crystal & case & functional & remark & result \\
\hline
aqueous oxidation of the Ge-Si bond of Ge(OH)-Si at a corner of a ten-atom cage cut from silicon and capped with H, as on a (111) face, with Si elsewhere (a cluster model of SiGe) by peracetic acid & 3 additional explicit water molecules, 1 M etchant, stepwise oxidation & ωB97M-V/C-PCM//B3LYP-D4 & this method missed its lab check; ωB97M-V's barriers for Ge and SiGe are far above those from measured etch rates & Gibbs free energy barrier at 25 °C (largest rise from the reactants or any preceding minimum) 81.3 kJ mol⁻¹; decadic logarithm of the Eyring–Polanyi rate per bond in s⁻¹ at 25 °C with etchant at 1 mol dm⁻³ -1.4 \\
SiO2 on 4H-SiC(1-100) & Si atom (bonded to 4 O at 1.60 to 1.64 Å; 4.8 Å from the defect's centre; 4.0 Å into the amorphous SiO2 from the other interface) at interstitial C (charge 0; 5.7 Å into the amorphous SiO2 from the interface) in a stack & HSE06 ΔSCF & atoms' shifts narrowly missed their lab check; one small model of the interface; the frozen core made Si's shifts 12% too large in test molecules; includes this model's interface dipole & Si 2p core-level shift relative to the mean binding energy inside defect-free 4H-SiC 2.57 eV \\
H_i near the interface between amorphous Al$_{2}$O$_{3}$ and β-Ga$_{2}$O$_{3}$($\bar{2}$01) & 4.3 Å into the β-Ga2O3 from interface 1, bonded to 1 O at charge +1, bonded to 2 Ga at charge -1, Fermi level at the VBM of β-Ga2O3, against H2 molecules & HISS & one site in one model; not checked against measurements & E^f (q = +1) -3.73 eV; E^f (q = -1) 6.47 eV \\
low-density amorphous InGaZnO$_{4}$ (5.24 g/cm³) & Zn atom (neighbours O at 1.97, 1.99 and 1.99 Å; nearest metal Ga at 2.89 Å; 1.75 Å from the defect) at an O vacancy with one H 2.5 Å away (charge 0; as H on metal; the missing O was bonded to 1 Ga and 2 Zn; the metals nearest to the vacant site are Ga at 1.7 Å, Zn at 1.8 Å, Zn at 2.2 Å, Ga at 3.5 Å and Zn at 3.6 Å) & HSE06 on r2SCAN geometries & a learned potential made the glass; this form is never the stable one in HSE06 & local s spin magnetization inside the PAW sphere 0.064 electrons; p contribution to the atom's net spin in its projector augmented-wave (PAW) sphere 0.053 electrons; atomic d spin population ρ$_{d}$ within the PAW radius 0.003 electrons \\